DFT results

When a Zn atom (bonded to 5 O at 1.94 to 2.42 Å) in amorphous oxide with a metal composition of In:Ga:Zn = 4:2:3 (pristine, quenched model 2) is calculated with r2SCAN (remark: such values missed their lab check; a learned potential made the glass; the sign means little, as η is near 1), the quadrupole coupling C_Q of ⁶⁷Zn is -16.7 MHz and the field-gradient asymmetry η is 0.97.

When a Zn atom (bonded to 5 O at 1.94 to 2.39 Å) in amorphous oxide with a metal composition of In:Ga:Zn = 3:1:2 (pristine, quenched model 1) is calculated with LAK on r2SCAN geometries (remark: such values missed their lab check; a learned potential made the glass), the quadrupole coupling C_Q of ⁶⁷Zn is -14.8 MHz.

When a Zn atom (bonded to 3 O; to 4 O without the defect; 1.70 Å from the defect) at an O vacancy (charge 0; the missing O was bonded to 1 Ga and 2 Zn; nearest metals Ga at 1.5 Å, Zn at 1.7 Å, Zn at 1.7 Å, Zn at 3.4 Å and Zn at 3.4 Å) in amorphous oxide with a metal composition of In:Ga:Zn = 1:1:4 is calculated with HSE06 on r2SCAN geometries (remark: such values missed their lab check; a learned potential made the glass), the quadrupole coupling C_Q of ⁶⁷Zn is -20.9 MHz.

We ran r2SCAN on a Zn atom (bonded to 4 O; 3.55 Å from the defect) at an O vacancy (charge 0; the missing O was bonded to 2 In and 2 Zn; nearest metals Zn at 1.7 Å, In at 1.8 Å, In at 2.1 Å, Zn at 2.9 Å and Zn at 3.5 Å) in amorphous In-Zn oxide (In:Zn = 1:2) (remark: such values missed their lab check; a learned potential made the glass; it may ionize in a larger cell) and found that its quadrupole coupling C_Q of ⁶⁷Zn is 27.5 MHz and its field-gradient asymmetry η is 0.49.

We ran LAK on r2SCAN geometries on a Zn atom (bonded to 4 O; 3.36 Å from the defect) at interstitial H (charge -1; as a hydroxyl; nearest metals Zn at 2.3 Å, Zn at 2.4 Å, Ga at 2.5 Å, Zn at 2.5 Å and Zn at 2.6 Å) in a-Ga-Zn-O (cation ratio Ga:Zn = 1:5) (remark: such values missed their lab check; a learned potential made the glass; it may ionize in a larger cell; metals trap two of the electrons, and in HSE06 such forms are almost never as stable as charge +1; includes a lasting rearrangement of the glass) and found that its quadrupole coupling C_Q of ⁶⁷Zn is 31.5 MHz.

We ran LAK on r2SCAN geometries on a Zn atom (bonded to 4 O; 3.39 Å from the defect) at interstitial H (charge -1; as a hydroxyl; nearest metals Zn at 2.3 Å, Zn at 2.3 Å, In at 2.5 Å, Zn at 2.6 Å and Zn at 2.6 Å) in amorphous In-Zn oxide (In:Zn = 1:5) (remark: such values missed their lab check; a learned potential made the glass; it may ionize in a larger cell; metals trap two of the electrons, and in HSE06 such forms are almost never as stable as charge +1; includes a lasting rearrangement of the glass; the sign means little, as η is near 1) and found that its quadrupole coupling C_Q of ⁶⁷Zn is 37.1 MHz.

When a Zn atom (neighbours O at 1.95, 1.96, 1.98 and 2.09 Å; nearest metal Zn at 2.89 Å; 2.54 Å from the defect) at interstitial H (charge +1; as a hydroxyl; nearest metals Zn at 2.5 Å, In at 2.6 Å, Zn at 2.6 Å, Ga at 2.7 Å and Zn at 2.9 Å) in a-InGaZnO4 (low density, 5.53 g/cc) is calculated with HSE06 on r2SCAN geometries (remark: such values missed their lab check; a learned potential made the glass; the structure isn't a minimum in HSE06; includes a lasting rearrangement of the glass), the quadrupole coupling C_Q of ⁶⁷Zn is 26.7 MHz and the field-gradient asymmetry η is 0.81.

When a Zn atom (bonded to 4 O; 2.92 Å from the defect) at an O vacancy holding one H (charge -1; as H on metal; the missing O was bonded to 2 Ga and 2 Zn; nearest metals Ga at 1.3 Å, Zn at 1.8 Å, Zn at 2.1 Å, Zn at 3.2 Å and Zn at 3.4 Å) in a-Ga-Zn-O (cation ratio Ga:Zn = 1:1) is calculated with LAK on r2SCAN geometries (remark: such values missed their lab check; a learned potential made the glass; metals trap two of the electrons, and in HSE06 such forms are almost never as stable as charge +1), the quadrupole coupling C_Q of ⁶⁷Zn is -29.5 MHz.

We ran r2SCAN on a Zn atom (bonded to 4 O; 3.68 Å from the defect) at an O vacancy holding one H (charge +1; as H on metal; the missing O was bonded to 1 In and 3 Zn; nearest metals Zn at 1.7 Å, In at 2.1 Å, Zn at 2.2 Å, Zn at 2.5 Å and Zn at 3.1 Å) in a-In-Zn-O (cation ratio In:Zn = 1:3) (remark: such values missed their lab check; a learned potential made the glass) and found that its quadrupole coupling C_Q of ⁶⁷Zn is -14.1 MHz and its field-gradient asymmetry η is 0.61.

When a Zn atom (bonded to 5 O; to 4 O without the defect; 3.16 Å from the defect) at an O vacancy holding one H (charge -1; as H on metal; the missing O was bonded to 2 In and 2 Zn; nearest metals Zn at 1.9 Å, In at 1.9 Å, Zn at 2.3 Å, In at 2.6 Å and Zn at 3.7 Å) in amorphous oxide with a metal composition of In:Ga:Zn = 2:1:3 is calculated with r2SCAN (remark: such values missed their lab check; a learned potential made the glass; it may ionize in a larger cell; metals trap two of the electrons, and in HSE06 such forms are almost never as stable as charge +1), the quadrupole coupling C_Q of ⁶⁷Zn is -18.0 MHz and the field-gradient asymmetry η is 0.25.

We ran HSE06 on r2SCAN geometries on a Zn atom (bonded to 4 O; 2.54 Å from the defect) at an O vacancy (charge +2; the missing O was bonded to 1 In and 3 Zn; nearest metals Zn at 2.0 Å, In at 2.3 Å, Zn at 2.4 Å, Zn at 2.5 Å and In at 3.6 Å) in amorphous oxide with a metal composition of In:Ga:Zn = 5:1:6 (remark: such values missed their lab check; a learned potential made the glass) and found that its quadrupole coupling C_Q of ⁶⁷Zn is 28.0 MHz.

We ran r2SCAN on a Zn atom (bonded to 4 O; 2.42 Å from the defect) at interstitial H (charge -1; as H on metal; nearest metals Zn at 1.6 Å, In at 1.9 Å, Zn at 2.4 Å, Zn at 2.7 Å and In at 2.8 Å) in amorphous In-Zn oxide (In:Zn = 1:1) (remark: such values missed their lab check; a learned potential made the glass; usually not the lowest form at this charge) and found that its quadrupole coupling C_Q of ⁶⁷Zn is 26.8 MHz and its field-gradient asymmetry η is 0.64.

We ran r2SCAN with semicore states on a Zn atom (bonded to 4 O at 1.95 to 2.08 Å) in amorphous oxide with a metal composition of In:Ga:Zn = 1:3:2 (pristine, quenched model 3) (remark: such values missed their lab check; a learned potential made the glass) and found that its quadrupole coupling C_Q of ⁶⁷Zn is 9.1 MHz.

We ran r2SCAN on a Zn atom (bonded to 4 O at 1.97 to 2.03 Å) in amorphous oxide with a metal composition of In:Ga:Zn = 1:3:6 (pristine, quenched model 3) (remark: such values missed their lab check; a learned potential made the glass) and found that its quadrupole coupling C_Q of ⁶⁷Zn is 16.7 MHz and its field-gradient asymmetry η is 0.61.

When a Zn atom (bonded to 5 O at 2.00 to 2.24 Å) in amorphous oxide with a metal composition of In:Ga:Zn = 1:2:1 (pristine, quenched model 4) is calculated with LAK on r2SCAN geometries (remark: such values missed their lab check; a learned potential made the glass), the quadrupole coupling C_Q of ⁶⁷Zn is 22.5 MHz.

We ran LAK on r2SCAN geometries on a Zn atom (bonded to 4 O; 3.26 Å from the defect) at an O vacancy (charge 0; the missing O was bonded to 3 In and 1 Zn; nearest metals In at 1.7 Å, In at 2.1 Å, Zn at 2.3 Å, In at 2.4 Å and Zn at 3.3 Å) in amorphous oxide with a metal composition of In:Ga:Zn = 4:1:1 (remark: such values missed their lab check; a learned potential made the glass; it may ionize in a larger cell; the sign means little, as η is near 1) and found that its quadrupole coupling C_Q of ⁶⁷Zn is -15.8 MHz.

When a Zn atom (bonded to 4 O; 2.66 Å from the defect) at interstitial H (charge -1; as a hydroxyl; nearest metals In at 2.5 Å, Zn at 2.7 Å, In at 2.7 Å, In at 2.8 Å and Zn at 3.1 Å) in amorphous oxide with a metal composition of In:Ga:Zn = 3:1:1 is calculated with HSE06 on r2SCAN geometries (remark: such values missed their lab check; a learned potential made the glass; it may ionize in a larger cell; metals trap two of the electrons, and in HSE06 such forms are almost never as stable as charge +1), the quadrupole coupling C_Q of ⁶⁷Zn is 21.6 MHz.

When a Zn atom (bonded to 4 O at 1.91 to 2.10 Å) in amorphous oxide with a metal composition of In:Ga:Zn = 5:1:3 (pristine, quenched model 2) is calculated with r2SCAN (remark: such values missed their lab check; a learned potential made the glass; the sign means little, as η is near 1), the quadrupole coupling C_Q of ⁶⁷Zn is -19.7 MHz and the field-gradient asymmetry η is 0.97.

When a Zn atom (bonded to 5 O at 1.97 to 2.14 Å) in amorphous oxide with a metal composition of In:Ga:Zn = 2:2:1 (pristine, quenched model 1) is calculated with HSE06 on r2SCAN geometries (remark: such values missed their lab check; a learned potential made the glass), the quadrupole coupling C_Q of ⁶⁷Zn is 9.1 MHz.

When a Zn atom (bonded to 4 O; 3.87 Å from the defect) at an O vacancy holding one H (charge -1; as H on metal; the missing O was bonded to 1 In, 1 Ga and 2 Zn; nearest metals Zn at 2.0 Å, Ga at 2.0 Å, In at 2.1 Å, Zn at 2.3 Å and Zn at 3.4 Å) in amorphous oxide with a metal composition of In:Ga:Zn = 1:1:2 is calculated with r2SCAN (remark: such values missed their lab check; a learned potential made the glass; it may ionize in a larger cell; metals trap two of the electrons, and in HSE06 such forms are almost never as stable as charge +1), the quadrupole coupling C_Q of ⁶⁷Zn is 17.6 MHz and the field-gradient asymmetry η is 0.58.